Computed values

[optPBE-vdW] Ti10CdIn (space group C2/m), -3% uniaxial strain along [100]: density of states within about 0.4 eV of the Fermi level = 1.401 states/eV per atom, energy relative to the unstrained cell = 2.871 meV/atom, uniaxial stress, positive in tension = -1.418 GPa
[DFT-PBEsol] Sn6NiCoRe4 (space group Immm): density of states within about 0.4 eV of the Fermi level = 0.682 states/eV per atom, shear modulus (Hill average) = 73.20 GPa, Young's modulus (Hill average) = 190.8 GPa, highest zone-centre vibration of the computed cell = 226.2 cm⁻¹, Poisson's ratio (Hill average) = 0.303, longitudinal speed of sound in a polycrystal = 4.755 km/s
[DFT (LDA)] GeP2 (space group Pa-3): density of states within about 0.4 eV of the Fermi level = 0.261 states/eV per atom
[DFT-r2SCAN] Mo2Sn2SSe7 (space group P3m1), in the Ti2Mo2SSe7 lattice: density of states within about 0.4 eV of the Fermi level = 0.305 states/eV per atom
[DFT-HSE06] tungsten carbide (WC) (space group P21/m): density of states within about 0.4 eV of the Fermi level = 0.339 states/eV per atom
[DFT-r2SCAN] Al6NiCo3Ti2 (space group I4mm), P = 6 GPa: density of states within about 0.4 eV of the Fermi level = 0.553 states/eV per atom
[r2SCAN+D3(BJ)] Ti3Te2 (space group I4/mmm): density of states within about 0.4 eV of the Fermi level = 0.766 states/eV per atom, highest zone-centre vibration of the computed cell = 296.4 cm⁻¹
[r2SCAN+rVV10] Zn2AlFe9 (space group P-3m1): density of states within about 0.4 eV of the Fermi level = 0.585 states/eV per atom, spin polarisation near the Fermi level = -64.90 %, largest spin moment on one atom = 2.673 μB, energy of mixing from Fe3Zn and Fe3Al in the Pm-3m structure = -2.614 meV/atom
[rVV10] ZrSnHfSe5Te (space group Cm): density of states within about 0.4 eV of the Fermi level = 0.297 states/eV per atom, shear modulus (Hill average) = 16.74 GPa, Young's modulus (Hill average) = 42.22 GPa, highest zone-centre vibration of the computed cell = 218.7 cm⁻¹, energy of mixing from Hf2ZrSe5Te and Sn2ZrSe5Te in the Cm structure = 16.85 meV/atom, Poisson's ratio (Hill average) = 0.261
[OFR2] Zn2NiPd3 (space group P4/mmm): density of states within about 0.4 eV of the Fermi level = 0.602 states/eV per atom, spin polarisation near the Fermi level = -46.93 %, largest spin moment on one atom = 0.725 μB
[DFT-PBEsol] cubic perovskite SrFeO3 (space group Pm-3m): density of states within about 0.4 eV of the Fermi level = 0.240 states/eV per atom, spin polarisation near the Fermi level = -33.41 %, highest zone-centre vibration of the computed cell = 608.4 cm⁻¹, largest spin moment on one atom = 2.676 μB; vs measured: ordered moment = 2.7 μB (perovskite, for Fe, 77 K, helical spin structure)
[r2SCAN+SOC] SrCaLa2Pt8 (space group C2/m): density of states within about 0.4 eV of the Fermi level = 0.568 states/eV per atom